{"compound": "Nb2Pd", "space_group": "I4/mcm, tetragonal", "system": "biaxially strained by -2.4% in the (001) plane", "method": "MACE-MPA-0 (machine-learned potential)", "remark": "without LO-TO splitting", "maximum zone-center phonon frequency (no LO-TO splitting) [cm⁻¹]": 251}